When Ag2SiTeO6 (R3, rhombohedral) is calculated with DFT (PBEsol), the ΔHf is -1.22 eV/atom. When Al4N3P (I-42m, tetragonal) is calculated with DFT (r2SCAN), the ΔHf is -1.21 eV/atom.